Computed values

* ordered Ga0.875Al0.125Se0.75S0.25 [P3m1], Te-for-S substitution (next to 3 Ga), 1 in 6: PBEsol+D3 (remark: doubtful: it includes the strain energy of another functional's geometry) substitution energy 0.83 eV
* Ag9In2Ga [P4/mmm], neutral In vacancy, 24-atom cell, from the pure elements: HSE06 hybrid DFT (remark: doubtful: it includes the strain energy of another functional's geometry) defect formation energy 0.73 eV
* YAlSi, (110)-oriented film, about 7 Å thick (on the ordered crystal's own axes), with Ga for the outermost Al: r2SCAN meta-GGA work function 3.92 eV
* KLiZnO2 [C2/m], (100)-oriented surface, 9.3 Å film: DFT (PBEsol) ionization potential 2.94 eV
* ordered V3Te0.5Se0.5 [Pm-3]: RPA@r2SCAN energy of mixing from V3Te and V3Se in the Pm-3n structure 23.48 meV/atom
* Ni3N [P6322], Sn substituting for Ni, 1 in 18: optB88-vdW density of states within about 0.4 eV of the Fermi level 0.591 states/eV per atom
* LaRuPdSi2 [I-4m2], (100)-oriented surface, 12.3 Å film: r2SCAN meta-GGA density of states within about 0.2 eV of the Fermi level 0.437 states/eV per atom
* Sc5Ge3 [Fmmm], neutral Ge vacancy (9-fold site), 32-atom cell: r2SCAN meta-GGA density of states within about 0.4 eV of the Fermi level 1.000 states/eV per atom
* SrCa5Se6 [C2/m], (010) surface, 6.3 Å film: HISS calculated band gap 2.18 eV
* SrCu2SnSb2 [P-3m1], P-for-Sb substitution, 1 in 8: PET-OMAD-S (machine-learned potential) substitution energy -0.34 eV
* ordered Hf0.25Ti1.75ZnN [Aem2], far pair: DFT (PBEsol) density of states within about 0.4 eV of the Fermi level 0.526 states/eV per atom, interaction energy of the pair (negative for attraction) 0.002 eV
* PtIn5 [Fmmm], Zn-for-In substitution (site 2 of 3), 1 in 20: DFT (PBEsol) lattice constant a 9.891 Å, lattice constant b 9.875 Å, lattice constant c 10.96 Å, mean distance from the doped site to its 9 nearest neighbours 2.949 Å, change in volume per atom -1.521 %
* TaNb2O6 [P42/mnm], (001)-oriented surface, 8.7 Å film: HSE06 hybrid DFT work function 3.06 eV
* ordered Ta0.4375Nb0.5625 [Pm-3m], neutral Ta vacancy (site 1 of 3), 32-atom cell, Nb-rich: rev-vdW-DF2 (remark: doubtful: it includes the strain energy of another functional's geometry) defect formation energy 2.52 eV
* AgInSe2 (silver indium diselenide) [R-3m], Ni-for-Ag substitution, 1 in 7: DFT (PBEsol) substitution energy 0.42 eV
* Po3Bi2 [R-3m], two-dimensional (2D) nanosheet, 3 layers: HSE06+D3(BJ) electron affinity 4.59 eV
* La2NiRuO6 [P21/c], (010)-oriented surface, 11.3 Å film: DFT (PBEsol) net moment 0.30 μB per atom
* thortveitite-type scandium digermanate, As-for-Ge substitution, 1 in 8: DFT (PBEsol) net spin moment of the cell 1 μB, largest spin moment on one atom 0.176 μB
* ordered In0.5Ga0.5Sb [Pmn21], (010)-oriented surface, 18.0 Å film: r2SCAN meta-GGA mean distance to the nearest neighbour 2.707 Å, distance between the film's outermost nuclei 16.04 Å, shortest distance between two atoms 2.666 Å
* WMo2Cr [F-43m]: DFT-LDA (remark: doubtful) largest spin moment on one atom 0.202 μB
* V2MoGe2 [P4/mbm]: PBEsol+DMFT calculated band gap 0.00 eV
* SrGa2S4 (strontium gallium sulfide) [Cccm], La-for-Sr substitution, 1 in 4: r2SCAN meta-GGA lattice constant a 6.040 Å, lattice constant b 10.44 Å, lattice constant c 10.49 Å, mean distance from the doped site to its 8 nearest neighbours 3.062 Å, change in volume per atom -1.027 %
* Sr4ZnCdO6 [C2/m]: r2SCAN meta-GGA (remark: doubtful) hole mass (harmonic mean over directions) 1.652 m_e
* Al2CO [I-42d], (110) surface, 4.7 Å film: HSE06 hybrid DFT electron affinity 3.95 eV